First-principles data

When a (100) slab of LaOSe [Cmce] is calculated with r²SCAN (remark: may be polar), the surface energy σ is 1.5 J/m².
We ran Boltzmann equation in PET-MAD, on a structure that the potential relaxed and DFT didn't on Al<sub>2</sub>O<sub>3</sub> [Cmc2<sub>1</sub>] (temperature: 300, grain: 20) and found that its wave-like tunneling fraction of κ<sub>L</sub> at 300 K from the Boltzmann transport equation with a machine learning potential is 1.21 %, its four-phonon scattering fraction for heat-carrying phonons at 300 K (BTE, MLIP) is 13.5 %, its MFP below which phonons contribute 50% of κ<sub>lat</sub> at 300 K (ML potential, BTE) is 52.2 nm, its κ<sub>lat</sub> (a axis, 300 K, MLIP-BTE) is 20.21 W m-1 K-1, its BTE-calculated LTC along the b axis at 300 K using a machine-learning force field (MLFF) is 28.53 W m-1 K-1 and its lattice contribution to the c-axis thermal conductivity at 300 K from Boltzmann transport theory with a machine learning potential (MLP) is 27.54 W m-1 K-1. Experimentally, Al2O3 (corundum, R-3c) has a thermal conductivity of 0.3 W/(cm K) (in the basal plane, 298 K). Experimentally, Al2O3 (sapphire, R-3c) has a thermal conductivity of 35 W/(m K) (single crystal, along c, 311 K, high vacuum apparatus).
When the (010) surface of Mg2AlTaN4 [Pmn21] is calculated with r²SCAN, the VBM depth below vacuum is 4.7 eV.
We ran r²SCAN on LiSc2Ni2CuSn2 [R3m] and found that its compression modulus is 110 GPa.
When PbInSeI [R3m] is calculated with r²SCAN+rVV10, the formation enthalpy is -0.5 eV atom⁻¹.
When a (102) slab of Ir<sub>2</sub>Pt<sub>6</sub>BeSi<sub>3</sub> [P-4m2] is calculated with r²SCAN, the surface energy σ is 2.0 J/m².
We ran r²SCAN+rVV10 on a (101) slab of MgBe<sub>4</sub>Se<sub>5</sub> [P2<sub>1</sub>] and found that its surface energy σ is 0.6 J/m².
When RbCdCl3 [Pnma] is calculated with r²SCAN+rVV10, the magnetization M is 0.0 Bohr magnetons per atom.
When ordered CdSe<sub>0.75</sub>S<sub>0.25</sub> [P-43m] (temperature: 300) is calculated with Boltzmann equation in r²SCAN, the BTE-calculated mean phonon thermal conductivity κ<sub>ph</sub> at 300 K using the r²SCAN functional is 7.21 W m-1 K-1, the lowest directional κ<sub>L</sub> at 300 K (r2SCAN, phonon BTE) is 7.21 W m-1 K-1, the max-to-min anisotropy ratio of the phonon thermal conductivity at 300 K from r²SCAN BTE calculations is 1.00, the mode-averaged phonon linewidth normalized by frequency at 300 K with the r2SCAN meta-GGA is 2.6 % and the relative coherence contribution to the lattice thermal conductivity at 300 K (BTE, r2SCAN) is 2.16 %.
When Sr<sub>21</sub>La<sub>6</sub>O<sub>26</sub> [P1] is calculated with r²SCAN, the mass density is 5.50 g cm⁻³, the energy relative to competing phases is 55 meV atom⁻¹, the cohesion energy is 5.45 eV atom⁻¹ and the total density of states (TDOS) at E<sub>F</sub> is 0.03 per eV per atom.
We ran r²SCAN+rVV10 on In<sub>2</sub>AlS<sub>4</sub> [Imma] and found that its volume per atom is 21 Å^3/atom.
We ran r²SCAN, with independent particles on tetragonal PdO [P42/mmc] and found that its k (film, λ = 248 nm) is 0.81 and its film refractive index at 248 nm is 2.27.
We ran anisotropic Eliashberg theory in r²SCAN on Rh<sub>2</sub>PdIn<sub>3</sub>Ge<sub>4</sub> [I4/mmm] and found that its Tc within anisotropic Migdal-Eliashberg theory at the r2SCAN level is 0.0 K.
When Bi<sub>3</sub>SnO<sub>7</sub> [C222<sub>1</sub>] is calculated with HSE06, the computed electronic band gap is 0.7 eV.
We ran r²SCAN on Nb5Te4 [I4/m] and found that its formation enthalpy is -0.4 eV atom⁻¹.
We ran r²SCAN on Ti<sub>6</sub>GaSbH<sub>2</sub> [P4/mmm] and found that its maximum local magnetic moment is 0.57 Bohr magnetons, its magnetization is 0.00 T, its unsigned degree of spin polarisation at E<sub>F</sub> is 0.00 % and its magnetic energy difference ΔE = E<sub>other</sub> − E<sub>FM</sub> (lowest-energy other order) is -32.8 meV per magnetic atom.
When La6MgIn [P4/mmm] is calculated with r²SCAN, the formation enthalpy is -0.2 eV atom⁻¹.
When Cs<sub>2</sub>CdSn [Cmcm] is calculated with r²SCAN+rVV10, the compression modulus is 13 GPa.
When La<sub>2</sub>Cu<sub>2</sub>O<sub>5</sub> [C2/c] is calculated with r²SCAN+U, the G-modulus is 64 GPa.
We ran r²SCAN+DMFT at 600 K with no U on the anions on Sr<sub>3</sub>Ti<sub>3</sub>O<sub>8</sub> [Pmma] and found that its ∫σ<sub>DMFT</sub>(ω)dω/∫σ<sub>band</sub>(ω)dω for ħω below 0.5 eV is 84 %, its light transmittance τ<sub>v</sub> (10 nm film, DMFT) is 93 %, its α<sub>sol</sub> (flat metal surface, DMFT) is 75 %, its α<sub>DMFT</sub>(λ = 633 nm) is 4.6 per μm, its reflectivity at 633 nm (DMFT) is 10 % and its computed paramagnetic-state gap in the dynamical mean-field theory calculation of optical properties is 0.0 eV.
We ran r²SCAN on K<sub>6</sub>Mg<sub>3</sub>H<sub>4</sub>F<sub>8</sub> [I-4m2] and found that its mass density is 2.51 g cm⁻³, its energy relative to competing phases is 21 meV atom⁻¹ and its cohesion energy is 3.63 eV atom⁻¹.
When Mn<sub>3</sub>TaO<sub>8</sub> [C2/m] is calculated with HSE06, the formation enthalpy is -2.0 eV atom⁻¹.
When MgSnAsP [I2<sub>1</sub>2<sub>1</sub>2<sub>1</sub>] is calculated with r²SCAN+rVV10, the lattice thermal conductivity along the most conductive direction at 300 K (BTE, r2SCAN) is 13.13 W m-1 K-1.
When Zr<sub>3</sub>WS<sub>8</sub> [P312] is calculated with r²SCAN+rVV10, the mass density is 4.48 g cm⁻³, the energy relative to competing phases is 6 meV atom⁻¹ and the cohesion energy is 5.82 eV atom⁻¹.